{"formula": "Ta6SnSb", "sg": "No. 200", "xc": "MS2", "DOS near E_F (about ±0.4 eV) [states/eV per atom]": 0.830}
{"formula": "AlAs", "case": "under uniaxial strain of +4.5% in the [001] direction, other dimensions fixed", "xc": "PBE0", "calculated electronic band gap [eV]": 2.7, "experiment": "unstrained AlAs (zinc blende, F-43m): band gap 2.2 eV (300 K)"}
{"formula": "VTiSi4", "sg": "F222", "xc": "r2SCAN", "DOS near E_F (about ±0.2 eV) [states/eV per atom]": 0.311, "arithmetic mean of the Voigt and Reuss shear moduli [GPa]": 135.7, "aggregate Young's modulus Y (VRH) [GPa]": 319.9, "direction-averaged Drude plasma frequency [eV]": 3.905, "(ρλ)_avg over directions [10⁻¹⁶ Ω m²]": 18.93, "Poisson's ratio from the Hill-averaged bulk and shear moduli": 0.179}
{"formula": "CrB-type ScSi", "sg": "No. 63", "xc": "PET-OMAD-S (machine-learned potential)", "remark": "without LO-TO splitting", "highest optical phonon frequency at Γ [cm^-1]": 402}